DFT results

Crystal  Symmetry  System  Method  Nitrogen–titanium bond distance in the defect center [angstrom]
MgO  Fm-3m  N on O's site next to Ti on Mg's site, charge 0, C4v symmetry  HSE06 at r²SCAN's lattice  1.893